Within PBEsol at r2SCAN's lattice, the hydrogen–tellurium complex (H$_{i}$–Te$_{As}$) in cubic GaAs (trigonal C_3v center, charge q = 0) is found to have a length of the H–Ga bond at the defect center in a supercell of 64 lattice sites with single-k-point sampling of 1.632 Å.